crystal	space group	functional	remark	formation energy [eV per atom]
Nb3Ge2 (niobium germanide)	P4/mbm, #127	r2SCAN-L	doubtful: it includes the strain energy of another functional's geometry	-0.42